DFT results

Calculations on a (221) slab of FeNi2Pt intermetallic (No. 123) with r²SCAN yield a surface energy γ of 2.28 J/m².

Calculations on a (010) slab of NaLiMg2Al(PO4)3 (No. 45) with r²SCAN yield a surface energy γ of 1.60 J/m².

With r2SCAN+rVV10, we obtain for a (103) slab of silver cadmium indium sulfide AgCd2InS4 (No. 82) a surface energy γ of 0.65 J/m².

Calculations on the (001) surface of LiCa5BiS2F10 (I4mm) with r2SCAN+rVV10 yield a surface energy γ of 0.27 J/m².

With r2SCAN+rVV10, we obtain for the (10-11) surface of Ir4Sb9As3 (R3) a surface energy γ of 1.34 J/m².

With r2SCAN+rVV10, we obtain for the (10-11) surface of Pb3Bi2Te6 (P3112) a surface energy γ of 0.36 J/m².

Calculations on the (110) surface of RuC (F-43m) with r²SCAN yield a surface energy γ of 2.47 J/m².

With r²SCAN, we obtain for the (01-11) surface of Li3YAs2 (P-3m1) a surface energy γ of 0.68 J/m².

Calculations on a (10-17) slab of Sb3AsO6 (No. 166) with r2SCAN+rVV10 yield a surface energy γ of 0.27 J/m².

With r²SCAN, we obtain for a (111) slab of scandium tantalum boride Sc5Ta2B13 (No. 63) a surface energy γ of 2.78 J/m².

With r²SCAN, we obtain for a (001) slab of Hf2TiNb3O9N3 (No. 4) a surface energy γ of 1.05 J/m².

With r2SCAN+rVV10, we obtain for the (100) surface of AgTe2 (Pa-3) a surface energy γ of 0.34 J/m².

Calculations on the (001) surface of AgCdBS3 (Cc) with r2SCAN+rVV10 yield a surface energy γ of 0.41 J/m².

With r²SCAN, we obtain for a (010) slab of calcium nickel sulfide Ca2NiS (No. 63) (without spin polarization) a surface energy γ of 0.40 J/m².

Calculations on a (01-15) slab of yttrium zirconium tungsten nitride Y7ZrW4N16 (No. 166) with r²SCAN yield a surface energy γ of 1.32 J/m².

Calculations on the (101) surface of Pb2Bi2Ti4O13 (Imm2) with r²SCAN yield a surface energy γ of 0.61 J/m².